[PET-MAD-S 1.6+D3(BJ) (machine-learned potential)] ordered Ta₀.₅Nb₀.₅P in Imm2, No. 44: volume = 15.6 Å^3/atom